Simulation summary

WO₂ (space group #14)
functional: DFT-PBE
average W-site bond length (7 nearest neighbors): 2.091 Å

Ti₃WSi₄ (space group #6)
functional: DFT-r2SCAN
average W-site bond length (7 nearest neighbors): 2.598 Å